DFT results

Within HSE06, the (110) Nb2RhAu2 surface (Immm) (9.3 Å film) is found to have a DOS near E_F (about ±0.2 eV) of 0.590 states/eV per atom.

Within PBEsol, NbRu5Al4 (P4/mmm) is found to have a single-crystal elastic constant C33 of 367.5 GPa, a single-crystal elastic constant C44 of 114.6 GPa, a ν (Hill average) of 0.284, a longitudinal sound speed in the polycrystalline material of 6.614 km s⁻¹, a polycrystalline transverse sound velocity of 3.633 km s⁻¹ and a Debye characteristic temperature from elastic data of 503.8 K.

Within PET-OMat-S (machine-learned potential), Sc3TiNi3Pd (C2/c) is found to have a G_VRH of 36.03 GPa, an E_Hill of 97.79 GPa, a maximum zone-centre phonon frequency ω_max of the modelled cell of 288.2 cm-1, a ΔE_mix vs. I4/mmm Sc3TiPd4 and I4/mmm Sc3TiNi4 of 13.12 meV per atom, a ν (Hill average) of 0.357 and a longitudinal sound speed in the polycrystalline material of 5.167 km s⁻¹.

Within r2SCAN, Fe_Co (site 2 of 4) in Mn3Co7Pt2 (Pm) (1 in 14) is found to have a DOS near E_F (about ±0.4 eV) of 0.873 states/eV per atom, a spin polarization near the Fermi level of -40.16 %, a net spin magnetization integrated over the cell of 46.59 μB and a largest local magnetic moment (spin contribution) of 3.405 μB.

the (100) Ti2W2CN surface (I-4m2) (8.4 Å film) was studied in r2SCAN, where its surface energy equals 2.21 J m-2.

the (11-20) ordered In0.6Ga0.4As0.4Sb0.6 surface (R3m) (6.6 Å film) was studied in HISS, where its CBM depth below vacuum equals 4.39 eV.

Within r2SCAN+rVV10, the (100) surface of MnPtCu2 (I4/mmm) (5.5 Å film) is found to have a work function φ of 4.58 eV.

Within HSE06, Br_Te in Cr5Te4Se4 (C2/m) (1 in 8) is found to have a DOS near E_F (about ±0.4 eV) of 0.196 states/eV per atom, a spin polarization near the Fermi level of 46.60 %, a net spin magnetization integrated over the cell of 29.32 μB and a largest local magnetic moment (spin contribution) of 3.412 μB.

GdCuOSe (P4/nmm) was studied in r2SCAN, where its net magnetic moment μ equals 1.75 Bohr magnetons per atom.

Mo_Pt[0] (site 5 of 5) in MoCoPt14 (P4/mmm) (32-atom cell) was studied in PBEsol+DMFT, where its largest paramagnetic-state d-shell local moment at long times equals 1.829 μB and its maximum equal-time d-shell moment equals 2.002 μB.

Within PBEsol, the (100) Sr2Pt2In surface (C2/c) (19.9 Å film) is found to have a DOS near E_F (about ±0.2 eV) of 0.467 states/eV per atom.

Within PBEsol, NiAuIn4 (P4/mmm) is found to have a bulk modulus B of 86 GPa.

FeMo3B4 (Pm) was studied in PBEsol, where its net magnetic moment μ equals 0.20 Bohr magnetons per atom.

WTiSiGe3 (C2) was studied in r2SCAN, where its minimum nearest-neighbour distance equals 2.521 Å.

The (0001) surface of Cs2TaBr6 (P-3m1) (6.3 Å film) was studied in MS0, where its surface energy equals 0.04 J m-2.

the (110) PtNi2CuAl4 surface (P4mm) (6.2 Å film) was studied in r2SCAN+rVV10, where its surface energy equals 1.66 J m-2.

Within SevenNet-0 (machine-learned potential), the (11-20) CdAl4Sb4S surface (R3m) (4.3 Å film) is found to have a surface energy of 0.32 J m-2.

Within rev-vdW-DF2, TiPt3Se8 (P2/m) is found to have a volume of 21.3 Å3/atom.

The (100) surface of CaZrV2O8 (I-4m2) (3.5 Å film) was studied in HSE06, where its surface energy equals 0.59 J m-2.

Within MACE-MPA-0 (machine-learned potential), La3RhO7 (Cmcm) is found to have a Debye characteristic temperature from elastic data of 368.7 K.

the (110) BaCaZn surface (C2/m) (8.5 Å film) was studied in WC, where its surface energy equals 0.77 J m-2.

Within MGGAC, a nanosheet of RhTeBr (P3m1) (3 layers) (remark: doubtful) is found to have an ionization potential (IP) of 4.79 eV.

Ru_Sr[0] in SrRu2IrGa4 (R-3m) (32-atom cell, from the pure elements) was studied in PET-OMat-S (machine-learned potential), where its energy of formation equals 3.39 eV.

the (100) TaAsTe surface (Immm) (7.1 Å film) was studied in r2SCAN, where its work function φ equals 4.97 eV.

Within r2SCAN, Os substituting for Ru in Ru2B3 (P63/mmc) (1 in 16) is found to have a length of lattice vector a of 2.911 Å, a unit-cell edge length c of 12.77 Å, an average nearest-neighbor distance at the 7-coordinate dopant site of 2.190 Å and a per-atom volume change ΔV/V_0 of 0.138 %.

Within PBEsol, LaRhNiGa2 (P4/nmm) is found to have a DOS near E_F (about ±0.2 eV) of 0.585 states/eV per atom, a G_VRH of 38.49 GPa, an E_Hill of 104.3 GPa, a single-crystal elastic constant C11 of 174.9 GPa, a single-crystal elastic constant C12 of 85.71 GPa and a single-crystal elastic constant C13 of 95.99 GPa.

Within HSEsol, F substituting for S (next to 2 Hf and 1 Sb) in a sheet of HfSbS4 (1 in 24) (remark: doubtful) is found to have a work function φ of 5.96 eV.

Within HSE06, Y_In in delafossite AgInO2 (1 in 7) (remark: doubtful: it includes the strain energy of another functional's geometry) is found to have a substitutional energy of -5.00 eV.

Within r2SCAN, Li_Pd (site 1 of 3) in Mg2Pd8Zn (P4/mmm) (1 in 32) is found to have a length of lattice vector a of 3.971 Å, a unit-cell edge length c of 10.81 Å, an average nearest-neighbor distance at the 12-coordinate dopant site of 2.760 Å and a per-atom volume change ΔV/V_0 of -0.223 %.

the (100) CaInO2Cl surface (C2/m) (10.8 Å film) was studied in HSE06, where its calculated direct band gap equals 3.334 eV.

Fe2Co3Ni2 (R3m) was studied in r2SCAN+rVV10 (remark: doubtful: it includes the strain energy of another functional's geometry), where its enthalpy of formation equals 0.01 eV/atom.

Within r2SCAN, BeCd2SeTe2 (Imm2) is found to have a reciprocal of the direction-averaged inverse hole effective mass of 0.257 mₑ.